r2SCAN meta-GGA run on ordered Hf₂Ge₀.₅Si₀.₅ (P4/mcc, no. 124) finished: formation energy = -0.8 eV per atom
r²SCAN+rVV10 run on CdAlI₄ (P1̄, no. 2) finished: volume = 39 Å³ per atom
r2SCAN meta-GGA run on V₄GeC₂S (P6̄m2, no. 187) finished: reflectance (450 nm) = 46 %, reflectance (550 nm) = 47 %, reflectance (633 nm) = 54 %, reflectance (650 nm) = 55 %
r2SCAN meta-GGA run on Ge₂SiO₆ (Ibam, no. 72) finished: calculated least direct gap = 4.71 eV